First-principles data

adsorbate-free Mo (110) facet, Si atom (in SiH; bonded to H, and to 3 Mo of the surface) of reacted SiH2Cl2 (split into SiH2 (on Mo) and 2 × Cl (on Mo)), at a coverage of 0.89/nm² | RPBE ΔSCF on r2SCAN+rVV10 geometries (remark: not checked against measurements; other products may be lower) | Si 2p3/2 XPS chemical shift vs. Si bonded to 2 H and 2 Cl in SiH2Cl2 vapor with the adsorbate-free surface's work function added: -5.16 eV
adsorbate-free W (110) facet, Si atom (bonded to 2 H and N, and to 2 W of the surface; one of 2 alike) of intact adsorbed trisilylamine, at a coverage of 0.88/nm² | RPBE ΔSCF on r2SCAN+rVV10 geometries (remark: not checked against measurements; partly dissociated, with a bond stretched by over 18%; at best metastable, as a reacted form is lower) | Si 2p3/2 binding energy plus the adsorbate-free surface's work function, minus the 2p3/2 binding energy of Si bonded to 3 H and N in gaseous SiH3(NSi2H6): -1.81 eV